Computed values

- VPtTe4 in P2/m, -0.75% uniaxial strain along [001]: PBE+D3(BJ) volume 24.7 Å3/atom
- Au2MnF6 in P42/mnm: PBE+U total magnetic moment per atom 0.33 Bohr magnetons per atom
- C3Si5 in Cmm2: r²SCAN volume 12.3 Å3/atom
- Cu3O2Se in P-6m2: GGA-PBEsol volume 13.3 Å3/atom
- Li2AgSbBr6 in Fm-3m: r²SCAN electron effective mass 0.28 m₀
- ScInGeSiO7 in P1: LDA electron effective mass 0.46 m₀
- RbYS2 in R-3m: GGA-PBE computed direct band gap 2.982 eV
- ordered Sc0.75Al0.25N in R-3m: GGA-PBEsol Voigt–Reuss–Hill shear modulus 157.9 GPa, E_Hill 382.8 GPa, C11 443.6 GPa, C12 122.1 GPa, C13 98.20 GPa, C33 471.9 GPa
- Hf4Mn7Si6 in Im-3m: GGA-PBE total magnetic moment per atom 0.59 Bohr magnetons per atom
- Cs2CdF2Cl2 in P4/mmm: r²SCAN+D3(BJ) computed direct band gap 4.502 eV
- ordered CuTa0.5Nb0.5O3 in R3, at 6 GPa: GLLB-SC electron effective mass 0.79 m₀
- NbVP2 in Imm2, -4.5% biaxial strain in the (001) plane: GGA-PBE volume 14.1 Å3/atom
- Hg3As2 in Pn-3m: PET-MAD-S 1.6 (machine-learned potential) volume 27.2 Å3/atom
- Pb2CGe in P-4m2: GGA-PBE theoretical density 7.945 g/cm3, avg. NN distance r_NN 2.496 angstrom, unit-cell edge length a 4.062 angstrom, Pb-site bond length averaged over the 2 nearest neighbours 2.408 angstrom
- HfTi2Ta3N6 in Pmm2, -0.75% uniaxial strain along [001]: GGA-PBE density of states N(E) averaged over approximately E_F ± 0.4 eV 0.418 states/eV per atom, total energy per atom referenced to zero strain 0.606 meV atom⁻¹, uniaxial stress (tension positive) -2.406 GPa
- half-Heusler IrMnSb in F-43m: GGA-PBEsol unit-cell edge length a 6.030 angstrom, theoretical density 11.18 g/cm3, avg. NN distance r_NN 2.611 angstrom, d_min(Sb–first shell) 2.611 angstrom, largest Sb–ligand distance in the first coordination shell 2.611 angstrom [experimental value: a = 6.164 Å (C1_b half-Heusler, 298 K)]
- alpha-gallium sesquioxide in R-3c, +1.5% shear strain between [0001] and [1-100]: GFN1-xTB (tight binding) total energy per atom referenced to zero strain 0.053 meV atom⁻¹, shear stress 0.105 GPa
- CuZr in Cmcm: LAK density of states N(E) averaged over approximately E_F ± 0.2 eV 0.901 states/eV per atom, mean Fermi speed 2.449 10⁵ m/s
- HfNb5CN5 in P3m1: MACE-MPA-0 (machine-learned potential) (remark: without LO-TO splitting) top zone-centre optical mode 523 cm⁻¹
- cubic barium metatitanate: RPBE computed direct band gap 1.921 eV [experimental value: band gap 3.41 eV (thermal gap from high-temperature equilibrium conductivity (above 600 C), conductivity minimum vs PO2)]
- BaAgTeF in P4/nmm: HSE03 computed energy gap 2.45 eV
- ordered Cd0.5Zn0.5S in R3m: GGA-PBEsol theoretical density 4.573 g/cm3, avg. NN distance r_NN 2.373 angstrom, unit-cell edge length a 3.944 angstrom, unit cell dimension c 19.57 angstrom, S-site bond length averaged over the 4 nearest neighbours 2.429 angstrom
- SnSi6C7 in R3m, -1% biaxial strain in the (0001) plane: r²SCAN hole conductivity effective mass (directional harmonic mean) 0.601 m₀, total energy per atom referenced to zero strain 3.997 meV atom⁻¹, ⟨σ_∥⟩ (tension positive) -5.750 GPa
- Al2NP in P-6m2: PBE+D3(BJ) (remark: doubtful) hole conductivity effective mass (directional harmonic mean) 1.212 m₀